1. rhombohedral In4GaPAs4 (space group R3m), -2.4% [0001] uniaxial strain: PET-OMat-S (machine-learned potential) volume 27.5 Å³ per atom